Simulation summary

| Compound | Space group | Case | Method | Result | lab value |
|---|---|---|---|---|---|
| Cu2Ga3Al3 | P-4m2 | - | PBEsol | density 5.771 g/cm3; average nearest-neighbor distance 2.748 Å; a 3.887 Å; c 7.946 Å; average Cu-site bond length (12 nearest neighbors) 2.769 Å | - |
| K2SeBr6 | Fm-3m | +0.75% biaxial strain in the (001) plane | PBEsol | density 3.788 g/cm3; average nearest-neighbor distance 2.809 Å; smallest first-neighbour distance of potassium 3.659 Å; distance from K to its farthest first-shell neighbor 3.687 Å; perpendicular strain ε$_⊥$ along the (001) normal -0.812 % | - |
| Co9S8 | Fm-3m | +1.5% biaxial strain in the (001) plane | PBE | density 5.466 g/cm3; average nearest-neighbor distance 2.153 Å; smallest first-neighbour distance of sulfur 2.110 Å; distance from S to its farthest first-shell neighbor 2.396 Å; perpendicular strain ε$_⊥$ along the (001) normal -1.073 % | unstrained Co9S8 (pentlandite, Fm-3m): density 5.34 g/cm³ (X-ray cell) |
| PtCdSb$_3$ | I4mm | - | PBE+D3(BJ) | density 9.789 g/cm3; average nearest-neighbor distance 2.866 Å; a 3.720 Å; c 16.50 Å; average Cd-site bond length (9 nearest neighbors) 2.976 Å | - |